Calculated properties

r2SCAN+rVV10 predicts that the (100) surface of V10Mn in C2/m (6.9 Å film) has a specific surface energy of 3.3 J m-2.